Calculated properties

InGaZnO4 (amorphous, quench rate = 270 K/ps), O atom (bonded to 2 In and 1 Ga; to 2 In, 1 Ga and 1 Zn without the defect; 3.05 Å from the defect) at interstitial H (charge -1; as a hydroxyl; nearest metals Zn at 2.5 Å, Ga at 2.8 Å, In at 2.9 Å, Zn at 3.0 Å and Ga at 3.1 Å); r²SCAN (remark: not checked against measurements; a learned potential made the glass; metals trap two of the electrons, and in HSE06 such forms are almost never as stable as charge +1; includes a lasting rearrangement of the glass; without the cell's charged background, about 0.2 eV higher per unit of positive charge; with the core hole its sign may differ); initial-state O 1s core-level binding energy shift relative to the O average in the defect-free film 0.17 eV; initial-state ΔBE(O 1s) vs. the same atom without the defect -0.21 eV
Mo [Im-3m, #229], free-standing 0.63 nm thick (100) film, slab of 4 atomic layers, ordered H adlayer (10.1 atoms/nm²) on the top surface, 300 K, transport along [011]; RPBE on rescaled r²SCAN geometries (remark: not checked against measurements; for the clean film: functionals differ widely on its moments); ballistic conductance relative to the clean film along the same crystal direction 0.859
Si(100)-(2×1), with one Cl on each dimer atom, etch step Cl2(g) → Cl (near the surface, with no covalent bond to it) + Cl (on a further Si), with none of the surface's bonds parted (the first reaction of Cl2 near the Si-Ge back bond of (*Ge)SiCl3; once the site has reacted with 2 Cl2; Ge in place of three of the site's Si neighbours), 1.18 nm² cell; HSE06-D3(BJ)//r²SCAN+rVV10 (remark: r2SCAN+rVV10 missed its lab check on barriers; a higher saddle may lie on the way; another bond may react more easily; includes the strain of a crowded layer; the product is barely a minimum); reverse barrier 0.07 eV
wurtzite AlN, Ge_N, net magnetization 2 μB (q = +1), 1 μB (q = 0); HSE (remark: such values missed their lab check); PL band width W(0 K) for hole capture by the 0 state 0.46 eV
clean ruthenium (0001) surface, reaction [C6H13S]* + HfCp(NMe2)3 → NMe2* + [C6H13S]Hf(C5H5)(NMe2)2 (HfCp(NMe2)3 = (cyclopentadienyl)tris(dimethylamido)hafnium) at a full inhibitor layer of hexanethiol (bound by HexSH → C6H13S* + ½ H2; 5.7 per nm²), less one molecule per cell,, supercell area 1.57 nm², p_gas = 10 Pa; transition-state theory on optB88-vdW//r²SCAN+rVV10 (remark: not checked against measurements; from a constrained structure, not a true saddle; the final products' energy is unknown; with estimated vibrations); lg(r_net / s⁻¹) per site, competing pathways excluded, T = 150 °C -69.4; lg(r_net / s⁻¹) per site, competing pathways excluded, T = 250 °C -57.5; lg(r_net / s⁻¹) per site, competing pathways excluded, T = 350 °C -49.4
amorphous SiO2 surface at a coverage of 4.1 OH per nm², S atom (bonded to O and Si of the surface) of adsorbed atomic S, 0.69 nm⁻² coverage; HSE06 ΔSCF on r²SCAN+rVV10 geometries (remark: its lab check passed, but had no case like this; one small patch, and a learned potential made the glass; the surface is metastable, as it has a lower form; a bond of the surface opens); S 2p3/2 binding energy (referenced to the vacuum level of the adsorbate-free surface, calibrated to one measured line) 169.97 eV
interstitial hydrogen in amorphous indium gallium zinc oxide (In:Ga:Zn = 1:1:4), 156-atom cell, configuration 1; HISS (remark: a learned potential made the glass; the activation energy is too high, to judge by measurements; the highest saddle's energy is only estimated); long-range migration enthalpy Em from the ground-state site, q = +1 1.35 eV
baddeleyite (ZrO2), V_O, oxygen site having 3 zirconium neighbours, mean distance 2.09 Å, excess of spin-up over spin-down worth 1 μB at charge +1 and 0 μB at charge 0, charge 0 relaxed to a metastable form; DD-r²SCAN (remark: such barriers missed their lab check, and real ones can be far lower); electron capture barrier Eb (classical, CCD, initial charge state q = +1) 0.11 eV; Marcus barrier for electron capture in charge state +1 0.08 eV
Al [Fm-3m], H-N pair (interstitial H and interstitial N), 108-site supercell, 2.70 Å apart, sharing 1 host neighbour, H beside 4 Al, N beside 4 Al; PBEsol on rescaled r²SCAN geometries (remark: not checked against measurements; takes r2SCAN's k-mesh correction, which is too large for this functional); pair binding energy (positive when binding is favorable) 0.099 eV
wurtzite GaN [P63mc], N on Ga's site, charge +2, atom: Ga with 3 N at 1.88 to 1.91 Å, 3.7 Å from the defect; HSE06 ΔSCF on r²SCAN geometries (remark: such values missed their lab check, which had only other elements); binding-energy shift of the Ga 2p photoemission peak from its position in the defect-free material 1.52 eV
adsorbate-free (111) surface of CoSi2 whose outermost trilayer is Si-Co-Si, reaction MoO2Cl2 → MoO2Cl* + Cl*, slab cell with a surface area of 1.10 nm²; optB88-vdW//r²SCAN+rVV10 (remark: r2SCAN+rVV10 missed its lab check on barriers; a higher saddle may lie on the way; other bonds change too); transition-state energy referenced to the reactants at infinite separation -2.44 eV
4H-SiC(0001), with one H on each top Si atom, after adsorbing 12.2 O per nm², reaction H2O(g) → O(surface) + H2(g), A = 0.98 nm² per surface cell; rev-vdW-DF2//r²SCAN+rVV10 (remark: r2SCAN+rVV10 missed its lab check on metals; a rebuilt layer, which a real surface needn't reach; on the hexagonally stacked one of this polytype's two terraces); average ΔE of reaction over the coverage range from zero to the present coverage -1.81 eV
reaction Si2H6* → 2 SiH3* on Si-terminated C54-TiSi2(111); harmonic transition-state theory on optB88-vdW//rev-vdW-DF2 (remark: the same calculation in rev-vdW-DF2 missed its lab check on barriers; no saddle, as the path falls straight to the products); log10 k_fwd (s⁻¹) at 200 °C 7.0; log10 k_fwd (s⁻¹) at 300 °C 7.7; log10 k_fwd (s⁻¹) at 400 °C 8.2; log10(k_rev/s⁻¹) at 300 °C, per site at unit coverages 6.1; log10 of the reactive uptake coefficient per gas-surface collision at T = 300 °C -3.9
clean platinum (111) surface, inhibitor layer of acetylacetone (enol) (bound by Hacac → C5H7O2* + ½ H2), 1.67 nm² supercell, coverage of 0.6 molecules/nm²; r²SCAN+rVV10 (remark: the first product reacted further); mean d(C-Pt) of the bonds to the surface 2.12 Å; mean fragment charge (Bader) for the largest adsorbed piece of a molecule 0.14 e; supercell dipole moment change from the uninhibited surface, positive when the positive end points to the vacuum 0.63 e Å
adsorbate-free Rh(111), N atom (in C6H18HfN3; bonded to 2 C and Hf) of the adsorbed product of the step Hf(NMe2)4 → Hf(NMe2)3* + NMe2*, 1.01 nm⁻² coverage; r²SCAN ΔSCF on r²SCAN+rVV10 geometries (remark: not checked against measurements; the product may have lower forms; the hole is probably overscreened in this small cell); BE(N 1s) + Φ(adsorbate-free surface) − BE(N 1s, N bonded to 2 C and Hf in Hf(NMe2)4 gas) 0.16 eV; final-state (screening) part of the N 1s shift (relative to N bonded to 2 C and Hf in gaseous Hf(NMe2)4, after adding the adsorbate-free surface's work function) -1.64 eV
[Zn(C5H5N)(H2O)5]²⁺ complex in water, octahedral, singlet, ligand bound by 1 ring N; ligand, in any protonation state: pyridine; ωB97M-V/SMD//B3LYP-D4 with no outer waters; IAO-derived charge on the zinc atom 1.56 e; intrinsic atomic orbital charge on the pyridine ligand 0.10 e; IAO group charge averaged over the water ligands 0.07 e; IAO charge on the most positive H 0.434 e
gaseous Ga(CH2SiMe3)Cl2⁻, doublet, anion of: dichloro(trimethylsilylmethyl)gallium; ωB97X-D3(BJ); Hirshfeld atomic spin population of each Cl 0.08
second transition state in the aqueous cleavage of the Si-Si bond of Si(SiH3)2(OH)-SiH3 (a cluster model of silicon) by F⁻, no further explicit waters, etchant at 1 mol/L, associative path; at this point: Si-Si breaks; B3LYP-D4/C-PCM; Si(central)–Si(leaving) bond length 3.730 Å; magnitude of the imaginary frequency ν‡ 62 cm-1
Ga vacancy near the interface of Al2O3 on GaN(0001), 3.4-Å depth in GaN relative to interface 1, (0001) (Ga-polar) GaN face adjoining Al2O3, bonded to 4 N atoms; HSE (remark: one site in one model; the defect moves or rebonds away from this site; this method missed its lab check); A_iso(14N) of the atom with the highest spin population, q = +4 50.7 MHz
a single Mo adatom on Co(0001) with Ni in a quarter of its top layer; transition-state theory on r²SCAN+rVV10 with RPBE's prefactor (remark: not checked against measurements; functionals disagree on its spin; the added element's arrangement is assumed); rate constant k_hop(25 °C) per path, easiest direction 6.6e+07 s⁻¹; rate constant k_hop(100 °C) per path, easiest direction 5.6e+08 s⁻¹; rate constant k_hop(250 °C) per path, easiest direction 6.3e+09 s⁻¹; rate constant k_hop(400 °C) per path, easiest direction 2.4e+10 s⁻¹
superlattice of alternating (110) layers of perovskite SrTiO3 and BaZrO3, stress-free P2 phase, 2 cation planes alternating with 2, pseudocubic frame with a ≤ b; GGA-PBEsol (remark: not checked against measurements; omits the quantum motion that keeps real SrTiO3 non-polar); polar displacement parallel to a averaged over titanium sites 0.000 Å; average polar displacement of Ti along b 0.000 Å; mean Ti polar displacement ⟨uc⟩ 0.195 Å
gas-phase dissociative electron attachment e⁻ + CoCp(CO)(PH3) → CoCp(CO)⁻ + PH3; B2GP-PLYP-D3(BJ)//ωB97X-D3(BJ) (remark: not checked against measurements; the double hybrid and the other functionals disagree); thermochemical reaction threshold ΔE(0 K) 1.72 eV
the gas-phase dissociative ionization e⁻ + BFCl2 → BFCl⁺ + Cl + 2 e⁻; ωB97M-V//ωB97X-D3(BJ) (remark: not checked against measurements); thermochemical reaction threshold ΔE(0 K) 12.98 eV
thermal atomic layer deposition of RuAl from RuH2(PF3)4, followed by Al(CH3)3 and then H2, on the Al-terminated RuAl(100) surface, doses: 10 Pa for 2 s then 100 Pa for 10 s then 100 Pa for 10 s, with 5 s purges; a mean-field microkinetic model on optB88-vdW//rev-vdW-DF2 (worse than guessing on published processes) (remark: this model missed its lab check; growth from the precursor alone may be false; no growth of RuAl, with solid C favoured; that may be false, as this functional puts deposition too far uphill); net growth per cycle (GPC) of Al at 100 °C 0.00 atoms/nm²; net growth per cycle (GPC) of Ru at 100 °C 0.00 atoms/nm²